| crystal | space group | system | method | remark | result |
|---|---|---|---|---|---|
| IrSb | P6₃/mmc | - | DFT-r2SCAN | - | ΔE_f -0.2 eV/atom |
| Re₂Mo₃Ba₃Cs₂O₂₀ | I-4 | - | DFT-r2SCAN | - | bulk modulus B 35 GPa |
| Au₈PtSc | P4/m | (121) face | RPBE | on (121), nearest to Sc, at a higher saddle than the lowest, with the bond at 1.31 Å | O₂ dissociation TS energy (RPBE) -0.69 eV |
| V₁₆IrMg₃₀LiO₇₂ | P3 | - | DFT-r2SCAN | - | ΔE_f -2.7 eV/atom |